Calculated properties

formula  case  method  remark  result
dissociation of SiH$_2$N(C(CH$_3$)(NCH$_3$))(CH$_3$)* into Me-amd* and SiH$_2$* on Si-terminated CoSi$_2$(111)  Me-amd: N,N'-dimethylacetamidinate  rev-vdW-DF2  not checked against measurements  surface reaction energy ΔE, each adsorbate in its own cell 0.28 eV
a-TiO$_2$ (4.1 OH/nm²)  reaction O-H* + MoO2Cl2 → O-MoO2Cl* + HCl at a full inhibitor layer of butylphosphonic acid (bound by BuPO3H2 + OH* → PC4H10O3* + H2O; 3.4 per nm²), 1.46 nm² cell  HSE06-D3(BJ)//r2SCAN+rVV10  not checked against measurements; one patch of a glass that a learned potential made; the separated products may be too high  overall reaction energy, separated reactants to separated products 1.69 eV
amorphous Si$_3$N$_4$ with 4.3 NH$_2$ and 4.3 NH per 100 Å² of surface  reaction [C2H3O2]* + MoOF4 → F* + [C2H3O2]MoOF3 at a full inhibitor layer of acetic acid (bound by AcOH + NH2* → C2H3O2* + NH3; 4.3 per nm²), less one molecule per cell,, 1.16 nm² cell  HSE06-D3(BJ)//r2SCAN+rVV10  not checked against measurements; its edge-sharing tetrahedra may be unusually reactive; one patch of a glass that a learned potential made; the slab has a lower form  E(adsorbed products) − E(separated reactants) -1.09 eV; overall reaction energy, separated reactants to separated products -0.26 eV
Mo(110) (clean surface)  reaction [C5HF6O2]* + Mo(CO)6 → [C5HF6O2]Mo(CO)5* + CO at a full inhibitor layer of hexafluoroacetylacetone (enol) (bound by Hhfac → C5HO2F6* + ½ H2; 2.6 per nm²), 1.54 nm² cell  rev-vdW-DF2//r2SCAN+rVV10  not checked against measurements  E(adsorbed products) − E(separated reactants) 2.81 eV; overall reaction energy, separated reactants to separated products 2.82 eV
a-HfO$_2$ (6.7 OH/nm²)  reaction ZrCl4 → ZrCl3* + Cl*, 1.19 nm² cell  rev-vdW-DF2//r2SCAN+rVV10  not checked against measurements; one patch of a glass that a learned potential made  E(adsorbed products) − E(separated reactants) -1.86 eV
C$_2$H$_6$_ad → 2 CH$_3$_ad on Ru(0001)  -  r2SCAN+rVV10//rev-vdW-DF2  not checked against measurements  surface reaction energy ΔE, each adsorbate in its own cell -0.66 eV
a-Al$_2$O$_3$ (7.2 OH/nm²)  reaction [C2H3O2]* + MoOF4 → F* + [C2H3O2]MoOF3* at a full inhibitor layer of acetic acid (bound by AcOH + OH* → C2H3O2* + H2O; 5.4 per nm²), less one molecule per cell,, 1.11 nm² cell  rev-vdW-DF2//r2SCAN+rVV10  not checked against measurements; in the adsorbed product the ligand only bridges to the surface; one patch of a glass that a learned potential made; the reference layer relaxed to a lower form; the slab has a lower form  E(adsorbed products) − E(separated reactants) -0.56 eV
W(110) (clean surface)  reaction Hf(NMe2)4 → C8H23HfN4* + H* (by C-H scission; Hf(NMe2)4 = tetrakis(dimethylamido)hafnium) at a full inhibitor layer of diethyl sulfide (bound by Et2S → C2H5S* + C2H5*; 2.7 per nm²), less one molecule per cell,, 1.48 nm² cell  rev-vdW-DF2//r2SCAN+rVV10  not checked against measurements; the inhibitors move aside, over an unknown barrier  E(adsorbed products) − E(separated reactants) -0.95 eV